LAK on r2SCAN geometries run on InGaZnO₄ (amorphous, quench rate = 270 K/ps), O vacancy (charge +1; the missing O was bonded to 1 In, 1 Ga and 2 Zn; nearest metals Ga at 1.7 Å, In at 2.4 Å, Zn at 2.4 Å, Zn at 2.9 Å and Zn at 3.4 Å) (remark: not checked against measurements; a learned potential made the glass; the structure isn't a minimum in HSE06; this form is never the stable one in HSE06) finished: square root of the second central moment of the full EPR spectrum due to In, Ga and H hyperfine interactions = 66.0 mT, overall ESR hyperfine broadening from In, Ga and H nuclei (standard deviation σ, single dominant nucleus excluded) = 25.4 mT, spin-density participation ratio normalised to a cell of about 170 atoms = 0.048